First-principles data

formula & system & theory & remark & average QTAIM atomic charge of Sb [e] & average QTAIM atomic charge of Hf [e] & average QTAIM atomic charge of O [e] \\
\hline
HfO₂ + 18.8 at.% Sb (cation basis), orthorhombic Pbca, antipolar, with 4.69% of O sites empty to balance the dopant charge & stress-free, one quasi-random Hf26Sb6O61 cell & r2SCAN+rVV10 & a more distorted form of the stress-free antipolar phase is lower & 1.99 & 2.72 & -1.36 \\